DFT results

When aqueous-phase acidic Si–F hydrolysis with H3O⁺ in a SiH2(SiH3)–F cluster representing silicon after halogen etching (3 extra explicit H2O, [etchant] = 1 M, associative pathway) is calculated with ωB97M-V/SMD//B3LYP-D4 (remark: this method missed its lab check; probably too high, as the hydronium must stay beside the bond), the Gibbs energy of the reactant complex relative to the separated reactants (25 °C) is 35.4 kJ/mol, the Gibbs energy of the intermediate relative to the separated reactants (adduct, 25 °C) is 46.1 kJ/mol, the Gibbs energy of the second transition state relative to the separated reactants (Si-F breaks and H transfer, 25 °C) is 72.3 kJ/mol and the Gibbs energy of the product complex relative to the separated reactants (25 °C) is 68.9 kJ/mol.